Computed values

compound & case & method & remark & density of states at the Fermi level [states/eV per atom] \\
\hline
GeSe2 & film, in (110) orientation,, slab thickness of about 7 Å & r²SCAN & doubtful & 0.339 \\